Compound; Space group; System; Functional; Result
Ti3Co3GeSi2; P-62m; -; DFT (PBEsol); "density of states within about 0.2 eV of the Fermi level 0.769 states/eV per atom; largest spin moment on one atom 0.000 μB"
rhombohedral CoZnTe2 (cobalt zinc telluride); No. 160; -; DFT (PBEsol); "density of states within about 0.2 eV of the Fermi level 0.689 states/eV per atom; mean Fermi velocity 3.508 10⁵ m/s; spin polarisation near the Fermi level -11.21 %; largest spin moment on one atom 1.262 μB"
hexagonal Ru-Ag-Ni compound Ru6AgNi; No. 187; on the lattice of Co6AgNi; vdW-DF-C09; density of states within about 0.2 eV of the Fermi level 1.193 states/eV per atom
orthorhombic TiVGe2 (titanium vanadium germanide); No. 25; -; RPBE; "density of states within about 0.2 eV of the Fermi level 0.664 states/eV per atom; mean Fermi velocity 3.951 10⁵ m/s"